DFT results

ZrNBr on BiI3
functional: HSE06 with r²SCAN's spin-orbit shift
calculated band gap of BiI3: 2.164 eV
calculated band gap of ZrNBr: 2.579 eV

vertical GeS/HfS2 heterostructure of monolayers
functional: HSE06 with r²SCAN's spin-orbit shift
calculated band gap of HfS2: 2.007 eV
calculated band gap of GeS: 2.380 eV